TaMoAu2 (Pmmm), on the lattice of TaMoIr2 by DFT (r2SCAN) → electronic density of states near the Fermi level (within about 0.2 eV) 0.836 states/eV per atom, mean magnitude of the group velocity on the Fermi surface 3.851 10⁵ m/s, direction-averaged ωp 5.718 eV, ρ0λ averaged over transport directions 7.920 10⁻¹⁶ Ω m²
wurtzite SiGe (P63mc) by DFT (LDA) → highest Γ-point phonon frequency of the simulation cell 412.9 cm⁻¹